tetragonal Fe2Co3Pd3 (P4mm) was studied in EAM (force field), where its shear modulus (VRH average) equals 53.51 GPa, its Young's modulus (Voigt–Reuss–Hill average) equals 146.1 GPa, its C11 equals 237.7 GPa, its C12 equals 141.1 GPa, its C13 equals 168.8 GPa and its C33 equals 195.3 GPa. Within MACE-MPA-0 (machine-learned potential), monoclinic Ni2AuAg (P2/m) is found to have a shear modulus (VRH average) of 49.63 GPa, a Young's modulus (Voigt–Reuss–Hill average) of 132.9 GPa, a ν_H of 0.339, a longitudinal sound velocity v_l (polycrystalline) of 4.122 km s⁻¹, an aggregate shear-wave velocity V_S of 2.033 km s⁻¹ and a Debye characteristic temperature from elastic data of 278.0 K. cubic Lu2Ge2O7 was studied in MACE-MPA-0 (machine-learned potential), where its shear modulus (VRH average) equals 115.4 GPa, its Young's modulus (Voigt–Reuss–Hill average) equals 291.9 GPa, its C11 equals 387.2 GPa, its C12 equals 116.0 GPa, its C44 equals 103.7 GPa and its ν_H equals 0.264. orthorhombic CoCu2Ni (Cmmm) was studied in EAM (force field), where its shear modulus (VRH average) equals 68.14 GPa, its Young's modulus (Voigt–Reuss–Hill average) equals 176.9 GPa, its ν_H equals 0.298, its longitudinal sound velocity v_l (polycrystalline) equals 5.154 km s⁻¹, its aggregate shear-wave velocity V_S equals 2.763 km s⁻¹ and its Debye characteristic temperature from elastic data equals 408.4 K. trigonal Hg8S7Se (P3m1) was studied in Stillinger-Weber (force field), where its shear modulus (VRH average) equals 23.43 GPa, its Young's modulus (Voigt–Reuss–Hill average) equals 62.87 GPa, its C11 equals 99.29 GPa, its C12 equals 52.14 GPa, its C13 equals 47.15 GPa and its C33 equals 103.8 GPa. Within PET-MAD-S 1.6 (machine-learned potential), trigonal WAlN2 (P3m1) is found to have a shear modulus (VRH average) of 133.1 GPa, a Young's modulus (Voigt–Reuss–Hill average) of 348.8 GPa, a C11 of 468.4 GPa, a C12 of 164.9 GPa, a C13 of 221.8 GPa and a C33 of 665.8 GPa. monoclinic Ag2PdSn (Pm) was studied in MACE-MPA-0 (machine-learned potential), where its shear modulus (VRH average) equals 20.53 GPa, its Young's modulus (Voigt–Reuss–Hill average) equals 56.64 GPa, its ν_H equals 0.380, its longitudinal sound velocity v_l (polycrystalline) equals 3.256 km s⁻¹, its aggregate shear-wave velocity V_S equals 1.435 km s⁻¹ and its Debye characteristic temperature from elastic data equals 182.8 K. trigonal SnGe11 (P3m1) was studied in GFN1-xTB (tight binding), where its shear modulus (VRH average) equals 26.38 GPa, its Young's modulus (Voigt–Reuss–Hill average) equals 70.04 GPa, its C11 equals 101.7 GPa, its C12 equals 55.42 GPa, its C13 equals 42.72 GPa and its C33 equals 123.6 GPa.